Computed values

compound & case & method & remark & energy to split into adsorbed clusters of 3 and 2 atoms [eV] \\
\hline
Rh_5 cluster on α-cristobalite SiO$_2$(101) (4.9 NH$_2$/nm²) & lowest-energy isomer identified, without surface reaction & r²SCAN+rVV10 & this method missed its lab check; rests on an intact structure that is metastable against reacting with the surface; the surface is metastable, as it has a lower form & 1.94 \\
a 5-atom Nb cluster on monolayer MoSe2 & lowest form found, unreacted with the surface & rev-vdW-DF2 & the same calculation in r2SCAN+rVV10 missed its lab check; rests on an intact structure that is metastable against reacting with the surface & 4.18 \\